Cs2Pd3S4 in No. 69 was studied in r2SCAN+rVV10, where its gap slope with pressure equals -23.9 meV/GPa, its calculated gap slope with log volume equals 0.62 eV, its calculated least direct gap slope with log volume equals 0.79 eV and its hydrostatic bulk modulus equals 25.9 GPa.
BaAgP in No. 187 was studied in r2SCAN+rVV10, where its gap slope with pressure equals -1.9 meV/GPa, its calculated gap slope with log volume equals 0.11 eV, its calculated least direct gap slope with log volume equals -3.32 eV and its hydrostatic bulk modulus equals 57.8 GPa.
Ca2NiTe4O10Cl2 in No. 2 was studied in r2SCAN+U, where its gap slope with pressure equals -19.9 meV/GPa, its calculated gap slope with log volume equals 0.95 eV, its calculated least direct gap slope with log volume equals 0.10 eV, its log moment slope with log volume equals -0.02 and its hydrostatic bulk modulus equals 47.5 GPa.
Ca4SbNSe in Cmcm was studied in r2SCAN+rVV10, where its gap slope with pressure equals -46.2 meV/GPa, its calculated gap slope with log volume equals 2.54 eV, its calculated least direct gap slope with log volume equals 2.17 eV and its hydrostatic bulk modulus equals 54.9 GPa.
(NH4)4(HTeOF3)(HTeSO5F3)(SO4) in No. 1 was studied in r2SCAN+rVV10, where its gap slope with pressure equals 92.2 meV/GPa, its calculated gap slope with log volume equals -2.28 eV, its calculated least direct gap slope with log volume equals -2.35 eV and its hydrostatic bulk modulus equals 24.7 GPa.
Within r2SCAN meta-GGA, CuGeSbO5 in C2/c is found to have a gap slope with pressure of 13.2 meV/GPa, a calculated gap slope with log volume of -1.55 eV, a calculated least direct gap slope with log volume of -2.57 eV and a hydrostatic bulk modulus of 118 GPa.
Sm(SO4)(OH) in P21/c was studied in r2SCAN meta-GGA (remark: 4f levels left out), where its gap slope with pressure equals 10.6 meV/GPa, its calculated gap slope with log volume equals -0.99 eV and its hydrostatic bulk modulus equals 92.9 GPa.
Within r2SCAN+rVV10, Ba5Bi3O in I4/mcm is found to have a gap slope with pressure of -7.6 meV/GPa, a calculated gap slope with log volume of 0.22 eV, a calculated least direct gap slope with log volume of 0.22 eV, a log moment slope with log volume of 0.35 and a hydrostatic bulk modulus of 28.8 GPa.
In6S7 in P21/m was studied in r2SCAN meta-GGA, where its gap slope with pressure equals -114 meV/GPa, its calculated gap slope with log volume equals 4.99 eV, its calculated least direct gap slope with log volume equals 4.99 eV and its hydrostatic bulk modulus equals 43.6 GPa.
Within r2SCAN+U, AcMn3Cr4O12 in No. 204 is found to have a gap slope with pressure of 7.6 meV/GPa, a calculated gap slope with log volume of -1.63 eV, a calculated least direct gap slope with log volume of -1.63 eV, a log moment slope with log volume of 0.28 and a hydrostatic bulk modulus of 213 GPa.
K2Ca2(CO3)3 in No. 146 was studied in r2SCAN meta-GGA, where its gap slope with pressure equals 110 meV/GPa, its calculated gap slope with log volume equals -5.53 eV, its calculated least direct gap slope with log volume equals -5.53 eV and its hydrostatic bulk modulus equals 50.1 GPa.
Within r2SCAN meta-GGA, K(H2SO4)(HSO4) in No. 14 is found to have a gap slope with pressure of 132 meV/GPa, a calculated gap slope with log volume of -2.16 eV, a calculated least direct gap slope with log volume of -2.45 eV and a hydrostatic bulk modulus of 16.4 GPa.
Sr5In2As6 in No. 55 was studied in r2SCAN+rVV10, where its gap slope with pressure equals 10.5 meV/GPa, its calculated gap slope with log volume equals -0.50 eV, its calculated least direct gap slope with log volume equals -0.47 eV and its hydrostatic bulk modulus equals 47.8 GPa.
Within r2SCAN+rVV10, C12H32Br2CoO10 in P-1 is found to have a gap slope with pressure of -10.5 meV/GPa, a calculated gap slope with log volume of 0.16 eV, a calculated least direct gap slope with log volume of 0.16 eV, a log moment slope with log volume of -0.01 and a hydrostatic bulk modulus of 14.9 GPa.
Na3Sc2(PO4)3 in Cc was studied in r2SCAN meta-GGA, where its gap slope with pressure equals 52.4 meV/GPa, its calculated gap slope with log volume equals -4.51 eV, its calculated least direct gap slope with log volume equals -4.73 eV and its hydrostatic bulk modulus equals 86.1 GPa.
CaV2O4 in No. 1 was studied in r2SCAN+U, where its gap slope with pressure equals -15.0 meV/GPa, its calculated gap slope with log volume equals 2.29 eV, its calculated least direct gap slope with log volume equals 2.31 eV, its log moment slope with log volume equals 0.22 and its hydrostatic bulk modulus equals 153 GPa.
CaRuF5 in No. 14 was studied in r2SCAN meta-GGA, where its gap slope with pressure equals 7.2 meV/GPa, its calculated gap slope with log volume equals -0.36 eV, its calculated least direct gap slope with log volume equals -0.08 eV, its log moment slope with log volume equals 0.01 and its hydrostatic bulk modulus equals 50.2 GPa.
Within r2SCAN+rVV10, RbAg2IBr2 in No. 11 is found to have a gap slope with pressure of -56.0 meV/GPa, a calculated gap slope with log volume of 0.76 eV, a calculated least direct gap slope with log volume of 0.76 eV and a hydrostatic bulk modulus of 13.6 GPa.
Within r2SCAN meta-GGA, SrAgF4 in No. 140 is found to have a gap slope with pressure of 5.6 meV/GPa, a calculated gap slope with log volume of -0.38 eV, a calculated least direct gap slope with log volume of -0.40 eV, a log moment slope with log volume of 0.06 and a hydrostatic bulk modulus of 66.9 GPa.
Within r2SCAN+rVV10, C9H14CdKN3O10 in P-1 is found to have a gap slope with pressure of -2.5 meV/GPa, a calculated gap slope with log volume of 0.05 eV, a calculated least direct gap slope with log volume of 0.19 eV and a hydrostatic bulk modulus of 19.9 GPa.
Within r2SCAN meta-GGA, CsGd(SO4)2 (cesium gadolinium sulfate) in No. 147 is found to have a gap slope with pressure of 21.3 meV/GPa, a calculated gap slope with log volume of -0.29 eV, a log moment slope with log volume of 0.00 and a hydrostatic bulk modulus of 13.6 GPa.
Within r2SCAN+rVV10, C18H18N2 in P-1 is found to have a gap slope with pressure of -139 meV/GPa, a calculated gap slope with log volume of 1.62 eV, a calculated least direct gap slope with log volume of 1.51 eV and a hydrostatic bulk modulus of 11.7 GPa.
C5H7CdCl2N3O3 in P-1 was studied in r2SCAN+rVV10, where its gap slope with pressure equals -119 meV/GPa, its calculated gap slope with log volume equals 2.05 eV, its calculated least direct gap slope with log volume equals 1.96 eV and its hydrostatic bulk modulus equals 17.3 GPa.
Within r2SCAN+rVV10, Rb2SiS3 in No. 12 is found to have a gap slope with pressure of 7.9 meV/GPa, a calculated gap slope with log volume of -0.16 eV, a calculated least direct gap slope with log volume of -0.65 eV and a hydrostatic bulk modulus of 20.6 GPa.